Q: What does DFT-r2SCAN give for Y4As3S (space group I4/mmm) (remark: metallic, and in good metals electrons carry most of the heat)?
A: The electronic contribution to the thermal conductivity at 300 K (Wiedemann–Franz law) is 40 W/m-K, the B/G ratio is 1.43, the P-wave velocity V_P is 5.58 km/s, the shear sound velocity is 3.35 km/s, the average elastic wave velocity v_m is 3.71 km/s, the Debye temperature is 384 K and the minimum lattice thermal conductivity is 0.83 W/m-K.